(Y, Al) co-substituted perovskite CaTiO₃ (1 Y on Ca sites and 1 Al on Ti sites per 8 formula units) (single SQS, relaxed to zero stress) was studied in r2SCAN+rVV10 (remark: not checked against measurements), where its energy relative to 0.875 perovskite CaTiO3 + 0.125 perovskite YAlO3 equals 24.7 meV per formula unit.